First-principles data

formula & symmetry & case & functional & fraction of the mode's kinetic energy on a nearby Mo atom & maximum kinetic energy distribution (KED) fraction among the 3 tungsten atoms 1.85 Å from the defect's hydrogen & 2nd highest kinetic energy distribution (KED) fraction among the 3 tungsten atoms 1.85 Å from the defect's hydrogen & kinetic energy fraction of the mode localised on the 3rd largest contributor of the 3 W neighbours at 1.85 Å from the defect H & modal KE fraction (nearby W, higher value of 2) & fraction of the mode's kinetic energy on a nearby W atom (smaller contribution of 2 such atoms) \\
\hline
2H-WS2 & P63/mmc & Mo on W's site next to interstitial H, 2H polytype, at the measured lattice, charge +1, Cs symmetry, local vibrational mode: the 5th highest of 5, mostly of atoms other than the defect's H, in a phonon gap & DFT-r2SCAN & 0.19 & 0.14 & 0.10 & 0.10 & 0.08 & 0.07 \\